Computed values

crystal  symmetry  system  method  remark  electron affinity [eV]
Cd1 Se1  -  (10-10)-cut slab, about 11 Å thick, with S for the outermost Se  PBEsol  -  4.63
Sr2InNbO6  P21/c  (010) surface, 5.8 Å film  HISS  -  1.53
ScBiTe3  -  neutral Sc-on-Bi antisite in a sheet, 35-atom cell  N12  doubtful  4.24
Na2AgAsS4  I-4  (100) surface, 7.0 Å film  PBEsol  -  4.10